{"formula": "CSi2Ge", "sg": "Pmn21, orthorhombic", "xc": "HSE06", "remark": "doubtful: it includes the strain energy of another functional's geometry", "ΔE_mix vs. Pmmn CSi3 and Pmmn CGe3 [meV/atom]": 7.753}